First-principles data

BuSH adsorbed on Ru(0001), with a quarter layer of O in hcp hollows (2×2) (coverage 0.99 per nm², intact) was studied in vdW-DF2 (remark: not checked against measurements), where its adsorption energy, negative when adsorption is favourable equals -1.24 eV.
A W dopant on an In site in zinc-blende InP in F-43m, cubic (charge +1, 2 unpaired electrons) was studied in HSE06, where its distance between W and its 4 nearest P neighbours equals 2.38 Å and its spring constant along the W–P axis for each of the 4 nearest P atoms equals 9.4 eV/Å².
a wurtzite AlN(0001) capacitor with shorted NiAl(110) electrodes (8 cation planes thick, CsCl-type NiAl strained to fit the film, abrupt single-domain model, planes counted from the interface that the polarization points away from) was studied in r2SCAN+rVV10 (remark: not checked against measurements; the electrode is strained by up to 6.0%), where its DOS at the Fermi level in cation layer 1 equals 0.0051 per eV per cation, its DOS at the Fermi level in cation layer 2 equals 0.00053 per eV per cation, its DOS at the Fermi level in cation layer 3 equals 5.6e-05 per eV per cation, its DOS at the Fermi level in cation layer 4 equals 8.8e-06 per eV per cation, its DOS at the Fermi level in cation layer 5 equals 4.3e-05 per eV per cation and its DOS at the Fermi level in cation layer 6 equals 0.00023 per eV per cation.
Within r2SCAN+rVV10, SiMe3(NMe2) adsorbed on α-cristobalite SiO2(101) with 4.9 Si-CH3 per nm² (coverage 0.61 per nm², intact) is found to have a deformation energy of the surface of 0.02 eV, a ΔE_def of the adsorbate of 0.01 eV, an adsorbate-surface interaction energy E_int at the adsorbed geometry of -0.47 eV and a change in nonlocal dispersion energy on adsorption of -0.31 eV.